First-principles data

Calculations on the initial uptake of Si2Cl6 after the inhibitor (dimethylamino)trimethylsilane (100 Pa; a layer with a one-molecule gap in each cell wherever it stays, which leaves SiOCH with none) on Cu(111) (bare) versus SiOCH, represented by methylated amorphous SiO2 with 2.8 Si–CH3 and 1.4 OH per nm² (precursor pressure at the surface 10 Pa) with transition-state theory on r²SCAN+rVV10 (no better than guessing on published processes) (remark: this method missed its lab check on sticking probabilities; first steps on ideal surfaces, not a film's selectivity; one patch of a glass that a learned potential made; the slab may have a lower form; this approach missed its lab check on selectivity; uptake on Cu(111) may be too low) yield a log10 uptake rate on Cu(111) minus log10 uptake rate on SiOCH at 250 °C of 4.2, a log10 uptake rate on Cu(111) minus log10 uptake rate on SiOCH at 400 °C of 3.6 and a log10 uptake rate on Cu(111) minus log10 uptake rate on SiOCH at 550 °C of 3.0.
With B3LYP-D4/C-PCM, we obtain for the second transition state in the aqueous cleavage of the Ge-N bond of Ge(OH)3-NH2 (a cluster model of the oxidised surface of a nitride of Ge) by HF2⁻ (3 further explicit waters, etchant at 1 mol/L, associative path; at this point: Ge-F forms) a r(Ge–N_leaving) of 2.055 Å, an imaginary-mode frequency ν_i (magnitude) of 130 1/cm, a d(Ge–F) of the forming bond of 2.488 Å and an angle between the incoming and leaving groups at the reaction center of 89 deg.
With LAK, we obtain for C14 LaOs2 (relaxed using the r2SCAN functional) an average Fermi velocity of 3.61 ×10⁵ m/s.
Calculations on tetragonal P42/nmc HfO2 with Ba substituting 9.38% of the cation sites and charge-compensating vacancies on 4.69% of the O sites (stress-free, Hf29Ba3O61 SQS supercell, one configuration) with HSE06 on r²SCAN+rVV10 geometries (remark: not checked against measurements; the tetragonal cell is distorted, and is tetragonal only on average) yield a calculated energy band gap (counting any defect levels) of 5.81 eV.
Calculations on Y-doped polar orthorhombic Hf0.5Zr0.5O2 (Pca2₁) with Y on 6.25% of cation sites and charge-compensating vacancies on 1.56% of O sites (Hf15Zr15Y2O63 SQS (one configuration), (111) film strained biaxially by +1%, collective polarization reversal with role reversal of polar and spacer layers) with DFT (PBEsol) (remark: the same calculation in r2SCAN+rVV10 missed its lab check; real films switch at far lower fields) yield an intrinsic E_c from the steepest slope of the path (forward) of 9.2 MV/cm and an intrinsic E_c from the steepest slope of the path (backward) of 7.2 MV/cm.
Calculations on a surface Hf atom (bonded to 6 O, and to O of the adsorbate; 1.1 Å below the adsorbate-free surface's top heavy atom) beside reacted acetylacetone (enol) (split into C5H7O2 (on Hf) and H (on O)) on bare (001) surface of monoclinic HfO2 (coverage 0.95 × 10¹⁴ cm⁻²) with HSE06 ΔSCF on r²SCAN+rVV10 geometries (remark: its lab check passed, but had no case like this; the surface is metastable, as it has a lower form; other products may be lower; less sure for a transition metal in a compound) yield a Hf 4f7/2 CLS relative to the substrate component of -0.04 eV.
Calculations on a single Mo atom on free-standing graphene with a divacancy co-doped by N and O alternating over its 4 rim sites with RPBE on r²SCAN+rVV10 geometries (remark: the same calculation in r2SCAN+rVV10 missed its lab check) yield an E_TS (through-sheet penetration, free atom = 0) of -1.47 eV and a ΔE_TS for passing through the sheet (ref. adatom on pristine sheet) of -1.64 eV.
Calculations on polar orthorhombic (Pca21) ZrO2 with Gd on 6.25% of the cation sites and compensating vacancies on 1.56% of the O sites (clamped to the polar phase's (001) plane at +1% biaxial strain, in its own lowest orientation, one quasi-random Zr30Gd2O63 cell) with r²SCAN+rVV10 (remark: not checked against measurements) yield a shortest pseudocubic lattice parameter of 5.064 Å, an intermediate pseudocubic lattice parameter of 5.139 Å and a longest cell edge in the pseudocubic setting of 5.330 Å.
Calculations on a Zn atom (bonded to 4 O at 1.94 to 2.06 Å) (the lower in coupling of 2 such) in a-InGaZnO4 (low density, 5.24 g/cc) (sample 4, generated by quenching, no defect introduced) with r2SCAN meta-GGA (remark: such values missed their lab check; a learned potential made the glass) yield an electric quadrupole interaction constant C_Q(⁶⁷Zn) of 12.0 MHz and an EFG asymmetry parameter η of 0.56.
Calculations on gaseous PH2F (name: fluorophosphine) with ωB97M-V//ωB97X-D3(BJ) yield a vertical ionization energy of 10.63 eV.
Calculations on the initial uptake of HfCl4 after the inhibitor benzaldehyde (100 Pa; a full layer wherever it stays) on bare W(110) versus amorphous Si3N4 with 4.3 NH2 and 4.3 NH per nm² (precursor at 10 Pa) with transition-state theory on optB88-vdW//r²SCAN+rVV10 (no better than guessing on published processes) (remark: r2SCAN+rVV10 missed its lab check on sticking probabilities; first steps on ideal surfaces, not a film's selectivity; one patch of a glass that a learned potential made; the limits are for a further step that takes 1 s or no time; the slab has a lower form; this approach missed its lab check on selectivity; uptake on Si3N4 may be too high; uptake on W(110) is rough) yield a lower estimate of log10 of the relative uptake rate, W(110) vs. Si3N4, at T = 150 °C of -1.7, a lower estimate of log10 of the relative uptake rate, W(110) vs. Si3N4, at T = 250 °C of -4.8, a lower estimate of log10 of the relative uptake rate, W(110) vs. Si3N4, at T = 350 °C of -6.9, an upper estimate of log10 of the uptake rate on W(110) relative to Si3N4 at 150 °C of 0.0, an upper estimate of log10 of the uptake rate on W(110) relative to Si3N4 at 250 °C of 0.0 and an upper estimate of log10 of the uptake rate on W(110) relative to Si3N4 at 350 °C of 0.0.
With HISS, we obtain for a three-Ga-backed N dangling-bond trap near Si3N4 on polar-face GaN (0.8 Å into the GaN from interface 2, the N face, (000-1), of GaN against Si3N4, total charge +1, reaction: N-H + H on an anion → bare N + H2) (remark: one path at one site in one model; the end was held apart, and is no minimum; a doubtful saddle; no saddle lies above both ends; a lower spin state wasn't relaxed; not checked against measurements) an activation energy of the reverse reaction of 0.00 eV.